Calculated properties

Within HSE06 ΔSCF on r2SCAN+rVV10 geometries, an Al atom (in C4H10Al; bonded to 2 C, and to 2 F of the surface) of reacted AlEt3 (split into C4H10AlF (with F from the slab, on F) and C2H5 (on Si)) on Si(100)-(2×1) with the dangling bond of every dimer atom saturated by one F (surface coverage 0.85 nm⁻²) (remark: its lab check passed, but had no case like this; its calibration, in a metal, may not carry over; other products may be lower) is found to have a core-level Al 2p3/2 binding energy (from the vacuum level of the adsorbate-free surface, calibrated to one measured line) of 79.49 eV.
Within PBEsol ΔSCF on r2SCAN+rVV10 geometries, a surface Al atom (bonded to 3 N; 2.1 Å below the adsorbate-free surface's top heavy atom) beside reacted GaMe3 (split into C2H6Ga (on Al and F) and CH3 (on Al)) on (0001) surface of AlN with three fluorine atoms for every four outermost aluminum atoms (surface coverage 1.00 nm⁻²) (remark: its lab check passed, but had no case like this; the slab has an unscreened polarization field; the slab's own field lowers the top's lines by roughly 0.55 eV against the substrate's; its calibration, in a metal, may not carry over; other products may be lower) is found to have a core-level Al 2p3/2 binding energy (from the vacuum level of the adsorbate-free surface, calibrated to one measured line) of 80.51 eV.
A surface Al atom (bonded to 4 O, and to O of the adsorbate; 0.7 Å below the adsorbate-free surface's top heavy atom) beside intact adsorbed acetic acid on hydroxylated α-Al2O3(1-102), with 4.1 terminal OH and 4.1 bridging OH per nm² (coverage 0.82 per nm²) was studied in HSE06 ΔSCF on r2SCAN+rVV10 geometries (remark: its calibration, in a metal, may not carry over; a bond of the surface opens), where its core-level Al 2p3/2 binding energy (from the vacuum level of the adsorbate-free surface, calibrated to one measured line) equals 79.69 eV.
A surface Al atom (bonded to 9 Al, and to Sn of the adsorbate; 0.1 Å above the adsorbate-free surface's top heavy atom) beside intact adsorbed Sn(NMe2)4 on bare Al(111) (coverage 0.91 per nm²) was studied in RPBE ΔSCF on r2SCAN+rVV10 geometries (remark: its lab check passed, but had no case like this; partly dissociated, with a bond stretched by over 18%; at best metastable, as a reacted form is lower), where its core-level Al 2p3/2 binding energy (from the Fermi level, calibrated to one measured line) equals 72.61 eV and its core-level Al 2p3/2 binding-energy shift (relative to the substrate's own line) equals -0.03 eV.
Within PBEsol ΔSCF on r2SCAN+rVV10 geometries, an Al atom (in C2H6Al; bonded to 2 C, and to 3 Ag of the surface) of the adsorbed product of the step AlMe3 → AlMe2* + Me* on bare Ag(111) surface (surface coverage 0.87 nm⁻²) (remark: its lab check passed, but had no case like this; its calibration, in a metal, may not carry over; the product may have lower forms) is found to have a core-level Al 2p3/2 binding energy (from the Fermi level, calibrated to one measured line) of 72.78 eV.
Within PBEsol ΔSCF on r2SCAN+rVV10 geometries, an Al atom (in C2H4Al; bonded to 2 C, and to 2 O of the surface) of the adsorbed product of the step O-AlEt2* → O-Al(CH2CH2)* + C2H6 (earlier: AlEt3 monomer binds at O-H and loses Et as C2H6) on α-cristobalite SiO2(101) with 4.9 single silanols per nm² (coverage 0.61 per nm²) (remark: its lab check passed, but had no case like this; its calibration, in a metal, may not carry over; the product may have lower forms) is found to have a core-level Al 2p3/2 binding energy (from the vacuum level of the adsorbate-free surface, calibrated to one measured line) of 79.14 eV.